Computed values

formula	symmetry	method	resistivity times mean free path, ρλ (along c) [10⁻¹⁶ Ω m²]
WMoC	I-4m2	r2SCAN	12.64